barium tantalum vanadium oxide BaTaV2O8 (P1) by r2SCAN+U => mean Bader basin volume (Ba) 25.0 Å³, mean Bader basin volume (Ta) 9.2 Å³, mean Bader basin volume (V) 8.2 Å³, mean Bader basin volume (O) 17.3 Å³
intermetallic MgHg2 (I4/mmm) by r²SCAN => mean Bader basin volume (Mg) 7.3 Å³, mean Bader basin volume (Hg) 29.0 Å³
intermetallic WMo2Fe (Cmm2) by r²SCAN => mean Bader basin volume (W) 16.2 Å³, mean Bader basin volume (Mo) 15.3 Å³, mean Bader basin volume (Fe) 12.5 Å³
intermetallic YZr3Ir2 (Pmc21) by r²SCAN => mean Bader basin volume (Y) 15.8 Å³, mean Bader basin volume (Zr) 15.7 Å³, mean Bader basin volume (Ir) 32.7 Å³
intermetallic La4CuAl3 (P4/mmm) by r²SCAN => mean Bader basin volume (La) 25.2 Å³, mean Bader basin volume (Cu) 24.5 Å³, mean Bader basin volume (Al) 29.7 Å³
Au5Zn2Al2 (C2/m) by r²SCAN => mean Bader basin volume (Au) 22.9 Å³, mean Bader basin volume (Zn) 11.2 Å³, mean Bader basin volume (Al) 6.6 Å³
intermetallic CrCo14Ni (P4/mmm) by r²SCAN => mean Bader basin volume (Cr) 10.0 Å³, mean Bader basin volume (Co) 11.0 Å³, mean Bader basin volume (Ni) 11.1 Å³
PuHfCl6 (C2/m) by r2SCAN+rVV10 => mean Bader basin volume (Pu) 22.4 Å³, mean Bader basin volume (Hf) 12.1 Å³, mean Bader basin volume (Cl) 30.7 Å³
intermetallic Li8Hg3 (R-3m) by r²SCAN => mean Bader basin volume (Li) 4.0 Å³, mean Bader basin volume (Hg) 52.5 Å³
Li4Y3UTe8 (R-3m) by r2SCAN+rVV10 => mean Bader basin volume (Li) 4.3 Å³, mean Bader basin volume (Y) 16.4 Å³, mean Bader basin volume (U) 23.6 Å³, mean Bader basin volume (Te) 46.3 Å³
ordered Y2Te0.5Se2.5 (C2/m) by r2SCAN+rVV10 => mean Bader basin volume (Y) 15.7 Å³, mean Bader basin volume (Te) 38.3 Å³, mean Bader basin volume (Se) 39.3 Å³
scandium nitride Sc3N2 (P-3m1) by r²SCAN => mean Bader basin volume (Sc) 11.6 Å³, mean Bader basin volume (N) 14.7 Å³
intermetallic LaAu11Ga (C2/m) by r²SCAN => mean Bader basin volume (La) 21.4 Å³, mean Bader basin volume (Au) 19.5 Å³, mean Bader basin volume (Ga) 12.2 Å³
intermetallic Sc8IrGa2 (C2/m) by r²SCAN => mean Bader basin volume (Sc) 14.5 Å³, mean Bader basin volume (Ir) 42.5 Å³, mean Bader basin volume (Ga) 36.6 Å³
BrCdI (P3m1) by r2SCAN+rVV10 => mean Bader basin volume (Cd) 17.9 Å³, mean Bader basin volume (I) 42.6 Å³, mean Bader basin volume (Br) 36.2 Å³
silver titanium selenide Ag4TiSe4 (I-42m) by r2SCAN+rVV10 => mean Bader basin volume (Ag) 22.7 Å³, mean Bader basin volume (Ti) 10.9 Å³, mean Bader basin volume (Se) 29.2 Å³
wadeite-type O9Si3TiTl2 by r²SCAN => mean Bader basin volume (Tl) 27.2 Å³, mean Bader basin volume (Ti) 6.8 Å³, mean Bader basin volume (Si) 2.8 Å³, mean Bader basin volume (O) 14.9 Å³
C16H20MnN2O18 (P-1) by r2SCAN+U+rVV10 => mean Bader basin volume (N) 6.8 Å³, mean Bader basin volume (H) 3.0 Å³, mean Bader basin volume (Mn) 10.0 Å³, mean Bader basin volume (C) 8.6 Å³, mean Bader basin volume (O) 16.4 Å³
Sc3SbN2 (P63/mmc) by r²SCAN => mean Bader basin volume (Sc) 10.0 Å³, mean Bader basin volume (Sb) 29.5 Å³, mean Bader basin volume (N) 15.0 Å³
Sr3AlSn3 (C2/m) by r²SCAN => mean Bader basin volume (Sr) 22.2 Å³, mean Bader basin volume (Al) 20.7 Å³, mean Bader basin volume (Sn) 45.3 Å³
ordered W0.5Mo0.5Cr2 (F-43m) by r²SCAN => mean Bader basin volume (W) 17.3 Å³, mean Bader basin volume (Mo) 15.4 Å³, mean Bader basin volume (Cr) 11.2 Å³
niobium gold carbide Nb2AuC (R-3m) by r²SCAN => mean Bader basin volume (Nb) 13.0 Å³, mean Bader basin volume (Au) 22.9 Å³, mean Bader basin volume (C) 11.2 Å³
scandium gallium germanide Sc10Ga3Ge3 (P-62m) by r²SCAN => mean Bader basin volume (Sc) 13.7 Å³, mean Bader basin volume (Ga) 31.6 Å³, mean Bader basin volume (Ge) 32.0 Å³
Cl6OSTi (P-1) by r2SCAN+U+rVV10 => mean Bader basin volume (Ti) 8.2 Å³, mean Bader basin volume (O) 15.1 Å³, mean Bader basin volume (S) 14.9 Å³, mean Bader basin volume (Cl) 29.7 Å³